First-principles data

The band of the symmetric C-H stretch of CH3 bonded to N (mixed with the C-H stretch of CH2 bonded to C and N; 3 modes per cell) at the reacting site after the step O-H* + Hf(NEtMe)4 → O-Hf(NEtMe)3* + HNEtMe on (2×1)-reconstructed Ge(100) surface with each dimer capped by one OH and one H and all OH on the same side of the row (supercell cross-section 1.3 nm²) was studied in DFT (PBEsol) (remark: the product may have lower forms), where its average length of the stretching bonds equals 1.112 Å.
The band of the Si-H stretch of SiH bonded to three Si (one mode per cell) at the reacting site after the step Si-H* + SiMe3Cl → Si-SiMe3* + HCl on hydrogen-terminated silicon (100)-(2×1) with one hydrogen atom at each end of every dimer (supercell cross-section 1.2 nm²) was studied in DFT (PBEsol) (remark: the product may have lower forms), where its average length of the stretching bonds equals 1.506 Å.